Calculated properties

Formula; Symmetry; Theory; Result
tetragonal AuCaSrBa2; P4/mmm, tetragonal; DFT-r2SCAN; "crystallographic density Dx 3.991 g cm⁻³; average distance from each atom to its closest neighbor 3.365 Å; lattice constant a 6.469 Å; lattice parameter c 5.957 Å; mean distance between the gold site and the 6 closest atoms 3.149 Å"
tetragonal GaCaSrSbO6; I-4, tetragonal; DFT-r2SCAN; "crystallographic density Dx 5.821 g cm⁻³; average distance from each atom to its closest neighbor 2.080 Å; lattice constant a 5.459 Å; lattice parameter c 7.949 Å; average nearest-neighbor distance around Sr (CN = 12) 2.771 Å; average nearest-neighbor distance around Ca (CN = 12) 2.763 Å"
SrCdSn2P4; I-4; DFT-r2SCAN; "crystallographic density Dx 4.154 g cm⁻³; average distance from each atom to its closest neighbor 2.579 Å; lattice constant a 6.462 Å; lattice parameter c 10.75 Å; mean distance between the strontium site and the 4 closest atoms 2.933 Å"
monoclinic Cd5ZnSe6; C2, monoclinic; DFT-HSE06; "crystallographic density Dx 6.141 g cm⁻³; average distance from each atom to its closest neighbor 2.625 Å; lattice constant a 8.352 Å; b-axis length 19.54 Å; lattice parameter c 4.166 Å; β (conventional cell) 118.8 deg"
orthorhombic Al3Pd3Ag; Imm2, orthorhombic; DFT-r2SCAN; "crystallographic density Dx 7.994 g cm⁻³; average distance from each atom to its closest neighbor 2.583 Å; lattice constant a 2.983 Å; b-axis length 3.548 Å; lattice parameter c 19.95 Å; average nearest-neighbor distance around Ag (CN = 12) 2.880 Å"
orthorhombic P2SSe2; Immm, orthorhombic; DFT-PBEsol; "crystallographic density Dx 4.474 g cm⁻³; average distance from each atom to its closest neighbor 2.461 Å; lattice constant a 3.470 Å; b-axis length 5.179 Å; lattice parameter c 10.41 Å; mean distance between the phosphorus site and the 6 closest atoms 2.506 Å"
MoAu2Cu; P4mm; DFT-r2SCAN; "crystallographic density Dx 14.86 g cm⁻³; average distance from each atom to its closest neighbor 2.703 Å; lattice constant a 2.775 Å; lattice parameter c 8.031 Å; mean distance between the molybdenum site and the 12 closest atoms 2.769 Å"
SrSnF6; R-3m; DFT-HSE06; "crystallographic density Dx 4.723 g cm⁻³; average distance from each atom to its closest neighbor 2.055 Å; lattice constant a 7.313 Å; lattice parameter c 7.295 Å; mean distance between the tin site and the 6 closest atoms 1.965 Å"